Simulation summary

formula & case & theory & remark & peak absorption cross section at the oxygen K edge (1st peak out of 2) [Mb] & O K-edge XAS peak cross-section (peak 2 of 2) [Mb] \\
\hline
non-crystalline InGaZnO4 & O atom (neighbours Ga at 1.92 Å (which has 5 O), Zn at 1.92 Å (3 O), Zn at 1.97 Å (4 O); 3.32 Å from the defect) at an O vacancy (charge 0; the missing O was bonded to 1 In, 1 Ga and 2 Zn; nearest metals Ga at 1.8 Å, In at 2.3 Å, Zn at 2.5 Å, Zn at 2.5 Å and Zn at 3.2 Å), spectrum broadened by 1 eV, photon energies calibrated using the experimental ZnO peak & r2SCAN with half a core hole & not checked against measurements; a learned potential made the glass & 1.27 & 0.83 \\